crystal; space group; case; functional; calculated band gap [eV]
HfZrNiP; Pm; -; LDA; 0.0
Na3As; P63/mmc; on the lattice of Na3Sb; PBE0; 1.0